Computed values

Calculations on the Nd2O3 (0001) [P-3m1]/MoSe2 (0001) [P63/mmc] interface with r²SCAN+rVV10 yield a work of separation of 0.370 J/m², a shortest distance across of 3.11 Å and an interface dipole of 0.0185 eV. Calculations on a bilayer of CrCl3 with r²SCAN+rVV10 yield a work of separation of 0.197 J/m², a shear stiffness of 10.6 GPa/nm and a gap between the layers' outermost nuclei of 3.10 Å. Calculations on the NiO (100) [Fm-3m]/Pb2ZrTiO6 (110) [I4mm] [perovskite (100)] interface with r²SCAN+rVV10 yield a work of separation of 2.30 J/m², a shortest distance across of 2.10 Å and an interface dipole of 0.582 eV. Calculations on P63/mmc Zr(10-10) on P4/nmm BaHBr(001) with r²SCAN+rVV10 (remark: this method failed a lab check: work of separation) yield a work of separation of 0.740 J/m². With r²SCAN+rVV10, we obtain for the Pd2Si (11-21) [P-62m]/TiSi2 (010) [Fddd] interface a work of separation of 2.86 J/m², a shortest distance across of 2.32 Å and a contact potential of 0.738 eV. Calculations on Ibam Ba2ZnAs2(110) on R-3m NaHF2(01-12) with r²SCAN+rVV10 yield a work of separation of 0.317 J/m², a shortest distance across of 2.86 Å and an interface dipole of 0.0811 eV. Calculations on the HgCdTe2 (100) [P-4m2] [zincblende (110)]/Al2O3 (01-12) [R-3c] interface with r²SCAN+rVV10 yield a work of separation of 0.532 J/m², a shortest distance across of 2.39 Å and an interface dipole of 0.0641 eV. With r²SCAN+rVV10, we obtain for P63/mmc PtSb(10-11) on Fm-3m LaBi(100) a work of separation of 1.59 J/m², a shortest distance across of 2.70 Å and a contact potential of 1.17 eV. Calculations on Re (0001) on a Zr-terminated Zr2SnC (0001) (211 MAX type) substrate with r²SCAN+rVV10 yield a work of separation of 4.65 J/m², a work of adhesion (at most twice the metal's surface energy) of 4.65 J/m², a contact angle of 63.2 degrees and a spacing of 2.48 Å. With r²SCAN+rVV10, we obtain for the PbF2 (110) [Fm-3m]/SrF2 (110) [Fm-3m] interface, lattice match 2 a work of separation of 1.16 J/m², a shortest distance across of 2.50 Å and an interface dipole of 0.922 eV. With r²SCAN+rVV10, we obtain for the Mo (110) [Im-3m]/CoF2 (110) [P42/mnm] interface, lattice match 4 (remark: this method failed a lab check: work of separation) a work of separation of 1.35 J/m². With r²SCAN+rVV10, we obtain for Ni(111) on HfO2(210) (polar orthorhombic hafnia structure) (remark: this method failed a lab check: a work of adhesion's change between two substrates) a work of separation of 1.52 J/m², a work of adhesion (at most twice the metal's surface energy) of 1.52 J/m² and a contact angle of 113 degrees. Calculations on Pa-3 PtAs2(100) on I-42m Cu2CdGeSe4(001) with r²SCAN+rVV10 yield a work of separation of 0.799 J/m², a shortest distance across of 2.55 Å and an interface dipole of 0.537 eV. With r²SCAN+rVV10, we obtain for the MoS2 (0001) [R3m]/SnO2 (101) [P42/mnm] interface a work of separation of 0.449 J/m², a shortest distance across of 2.86 Å and an interface dipole of -0.562 eV. With r²SCAN+rVV10, we obtain for the Y2BiO2 (001) [I4/mmm]/PbS (100) [Fm-3m] interface (remark: this method failed a lab check: work of separation) a work of separation of 2.12 J/m². With r²SCAN+rVV10, we obtain for the Mo2N (001) [I41/amd]/Mo5Si3 (100) [I4/mcm] interface a work of separation of 3.94 J/m², a shortest distance across of 2.12 Å and a contact potential of -0.613 eV. Calculations on the PtF4 (100) [Fdd2]/InSe (0001) [P63/mmc] interface, lattice match 2 with r²SCAN+rVV10 yield a work of separation of 0.448 J/m², a shortest distance across of 2.68 Å and an interface dipole of 3.98 eV. Calculations on the AlTaO4 (010) [Pbcn]/HgCdTe2 (001) [P-4m2] [zincblende (100)] interface with r²SCAN+rVV10 yield a work of separation of 0.474 J/m², a shortest distance across of 2.60 Å and an interface dipole of 0.714 eV. Calculations on Cmcm SrSn(010) on R-3m Bi2Te3(0001) with r²SCAN+rVV10 (remark: this method failed a lab check: work of separation) yield a work of separation of 0.719 J/m². Calculations on the YSi2 (103) [I41/amd]/V2MoO8 (100) [Cmm2] interface with r²SCAN+rVV10 (remark: this method failed a lab check: work of separation) yield a work of separation of 1.64 J/m². Calculations on the YSi2 (10-11) [P6/mmm]/Ca3Ti2O7 (110) [Cmc21] interface with r²SCAN+rVV10 (remark: this method failed a lab check: work of separation) yield a work of separation of 0.975 J/m². Calculations on the WN (0001) [P-6m2]/TiSi (210) [Pnma] interface, lattice match 3 with r²SCAN+rVV10 yield a work of separation of 4.82 J/m², a shortest distance across of 2.38 Å and a contact potential of 0.849 eV. With r²SCAN+rVV10, we obtain for Pm-3m LaCd(100) on P63/mmc C(0001) a work of separation of 1.44 J/m², a shortest distance across of 2.67 Å and a contact potential of -1.54 eV. With r²SCAN+rVV10, we obtain for the Ti5Al2C3 (0001) [R-3m]/V6C5 (0001) [P3112] interface a work of separation of 6.54 J/m², a shortest distance across of 2.10 Å and a contact potential of -0.641 eV. With r²SCAN+rVV10, we obtain for the TiSi (110) [Pnma]/FeNi (001) [P4/mmm] interface a work of separation of 4.24 J/m², a shortest distance across of 2.23 Å and a contact potential of -0.431 eV. With r²SCAN+rVV10, we obtain for Fd-3m Bi2Ir2O7(100) on P6/mmm NbB2(11-20) a work of separation of 2.96 J/m², a shortest distance across of 1.40 Å and a contact potential of 0.0258 eV. With r²SCAN+rVV10, we obtain for Im-3m Li(110) on P6/mmm ThIr5(11-21) a work of separation of 2.93 J/m², a shortest distance across of 2.47 Å and a contact potential of -1.63 eV. Calculations on Fm-3m LiF(100) on Fm-3m MgSe(100) with r²SCAN+rVV10 yield a work of separation of 0.403 J/m², a shortest distance across of 2.22 Å and an interface dipole of -1.85 eV. Calculations on the Pd (111) [Fm-3m]/MoSe2 (0001) [P63/mmc] interface with r²SCAN+rVV10 (remark: this method failed a lab check: work of separation) yield a work of separation of 1.41 J/m². With r²SCAN+rVV10, we obtain for the LaOF (100) [P4/nmm]/AlGaAs2 (100) [P-4m2] [zincblende (110)] interface a work of separation of 1.83 J/m², a shortest distance across of 1.79 Å and an interface dipole of -3.07 eV. Calculations on I4/mmm In(001) on Fm-3m Rh(111) with r²SCAN+rVV10 yield a work of separation of 3.08 J/m², a shortest distance across of 2.62 Å and a contact potential of -1.21 eV. Calculations on the SiO2 (001) [P41212]/B (01-12) [R-3m] interface, lattice match 2 with r²SCAN+rVV10 yield a work of separation of 3.85 J/m², a shortest distance across of 1.40 Å and an interface dipole of 2.08 eV.